MgSiNSb [P3m1], +1% uniaxial strain along [0001] | HSE06 | computed smallest direct gap 0.753 eV
Al4TeSeS2 [P3m1] | PBE0@PBE | computed smallest direct gap 2.515 eV
iron(II,III) oxide (Fe3O4) [Fd-3m], +1.6% biaxial strain in the (110) plane | PET-OMat-S (machine-learned potential) (remark: not the ground state) | total energy per atom referenced to zero strain 4.668 meV atom⁻¹ | average in-plane stress (tensile positive) 4.043 GPa
Ag2LiCl2Br [P3m1], -1.5% biaxial strain in the (0001) plane | GLLB-SC (remark: doubtful) | hole effective mass (harmonic mean over directions) 0.782 m_e